## BrCl3PdPt, 2D sheet
DFT-HSE06 results
remark: doubtful: it includes the strain energy of another functional's geometry
alloy formation energy referenced to the corresponding PdPtCl4 and PdPtBr4 sheets: -2.122 meV/atom